DFT results

r2SCAN+U gives Mn$_{3}$CrO$_{6}$ (R-3) a Mn-projected ⟨ω$_{ph}$⟩ of 256 cm⁻¹, a Cr-projected ⟨ω$_{ph}$⟩ of 320 cm⁻¹ and an O-projected ⟨ω$_{ph}$⟩ of 441 cm⁻¹. r²SCAN predicts that PbErCuSe$_{3}$ (Pnma) has a Cu rms displacement from equilibrium along a, ⟨u_a²⟩^(1/2), at 298 K of 0.119 angstrom, an rms displacement u$_{rms}$ of Cu along [010] at T = 298 K of 0.133 angstrom, a √⟨u_c²⟩ of Cu at 298 K of 0.138 angstrom, a Se rms displacement from equilibrium along a, ⟨u_a²⟩^(1/2), at 298 K of 0.102 angstrom, an rms displacement u$_{rms}$ of Se along [010] at T = 298 K of 0.095 angstrom and a √⟨u_c²⟩ of Se at 298 K of 0.102 angstrom. r²SCAN gives Ti$_{4}$GeSi$_{3}$ (P2$_{1}$/m) a Δa/a (%) per 1% ΔV/V of 0.30, a Δb/b (%) per 1% ΔV/V of 0.29 and a percent c-axis strain at 1% volumetric strain of 0.41. r2SCAN+U gives Sr2NiMoO6 (Fm-3m) an E$_{hull}$ of 6 meV per atom and a calculated density of 5.79 g/cc. r²SCAN gives Y$_{2}$RuO$_{6}$ (P2$_{1}$/c) an Y-projected ⟨ω$_{ph}$⟩ of 164 cm⁻¹, a Ru-projected ⟨ω$_{ph}$⟩ of 263 cm⁻¹ and an O-projected ⟨ω$_{ph}$⟩ of 420 cm⁻¹. r²SCAN predicts that Mn3CrS6 (R-3) has a Mn-projected ⟨ω$_{ph}$⟩ of 186 cm⁻¹, a Cr-projected ⟨ω$_{ph}$⟩ of 190 cm⁻¹ and a S-projected ⟨ω$_{ph}$⟩ of 219 cm⁻¹. r²SCAN predicts that BaP$_{3}$ (C2/m) (600 K) has a lattice thermal conductivity κ$_{L}$ in the a direction of 2.1 W m-1 K-1, a b-axis lattice thermal conductivity of 1.4 W m-1 K-1 and a c-axis lattice thermal conductivity of 1.2 W m-1 K-1. r²SCAN predicts that the inner-shell 2p electrons of S atoms in wurtzstannite copper cadmium germanium sulfide (reference: 2H-TaS2, in space group 194) has a binding energy relative to the valence band maximum of 162.24 eV, a binding energy shift ΔE$_{B}$ of 1.43 eV, an initial-state contribution to the core-level shift of 0.96 eV and a core-level shift due to final-state effects of 0.46 eV. r2SCAN+U predicts that BiCrSnO$_{6}$ (P4$_{2}$nm) has a √⟨u²⟩ per Cartesian component for Bi at 298 K of 0.054 angstrom, a √⟨u²⟩ per Cartesian component for Cr at 298 K of 0.055 angstrom, a √⟨u²⟩ per Cartesian component for Sn at 298 K of 0.056 angstrom and a √⟨u²⟩ per Cartesian component for O at 298 K of 0.078 angstrom. r²SCAN gives Sc$_{2}$Se$_{3}$ (scandium sesquiselenide) (Fddd) a mean α$_{L}$ (100 K) of 8.0 ppm/°C, a mean α$_{L}$ (200 K) of 11.2 ppm/°C, a mean α$_{L}$ (300 K) of 12.1 ppm/°C, a mean α$_{L}$ (400 K) of 12.4 ppm/°C, a mean α$_{L}$ (500 K) of 12.5 ppm/°C and a mean α$_{L}$ (700 K) of 12.7 ppm/°C. r²SCAN predicts that sodalite-type Sr$_{4}$Al$_{6}$O$_{12}$S has a stiffness coefficient c$_{11}$ of 123 GPa, a stiffness coefficient c$_{12}$ of 72.8 GPa and a stiffness coefficient c$_{44}$ of 38.9 GPa. r2SCAN+U gives CaCrB$_{3}$O$_{7}$ (Cmme) (remark: without LO-TO splitting) a highest optical phonon frequency at Γ of 1208 cm⁻¹. r²SCAN gives Sr$_{3}$AgBiO$_{6}$ (R-3c) (300 K) a phonon frequency below which 50% of the heat is carried for a grain size of 100 nm of 66 cm⁻¹ and a phonon frequency below which 90% of the heat is carried for a grain size of 100 nm of 232 cm⁻¹. r²SCAN gives AgZn$_{3}$InS$_{5}$ (P1) a max. polar LO freq. of 352 cm⁻¹. r²SCAN predicts that chalcopyrite BeSnN$_{2}$ (600 K) has a median mean free path of heat carriers of 39 nm, a median speed of heat-carrying phonons of 3.2 km s⁻¹ and a median lifetime of heat-carrying phonons of 11 ps. HSE06 with spin–orbit coupling gives holes in ZnPtO3 (R-3) a Seebeck coefficient α for a doping density of 1e+18/cm³ at 600 K of 796 uV/K, a Seebeck coefficient α for a doping density of 1e+19/cm³ at 600 K of 598 uV/K, a Seebeck coefficient α for a doping density of 1e+20/cm³ at 600 K of 399 uV/K and a Seebeck coefficient α for a doping density of 1e+21/cm³ at 600 K of 203 uV/K.